{"compound": "HgSn2ZnTe4", "space_group": "C2/m", "method": "PET-MAD-S 1.6 (machine-learned potential)", "remark": "without LO-TO splitting", "top optical phonon [cm⁻¹]": 131}
{"compound": "RbAgF2", "space_group": "R-3m", "method": "BEEF-vdW", "hole mass (harmonic mean over directions) [m_e]": 5.603, "shear modulus (Hill average) [GPa]": 3.26, "Young's modulus (Hill average) [GPa]": 9.13, "elastic constant C11 [GPa]": 16.50, "elastic constant C12 [GPa]": 9.22}
{"compound": "TiNb4AlC2", "space_group": "P-6m2", "method": "MACE-MPA-0 (machine-learned potential)", "volume [Å³ per atom]": 15}
{"compound": "La4RuCu", "space_group": "Cmmm", "system": "on the lattice of La4RuIr", "method": "HSE", "calculated band gap [eV]": 0.0}